Calculated properties

Zn2In2PNO2 (Pm)
functional: DFT (r2SCAN)
average nearest-neighbor distance around N (CN = 4): 2.118 Å
average nearest-neighbor distance around P (CN = 4): 2.350 Å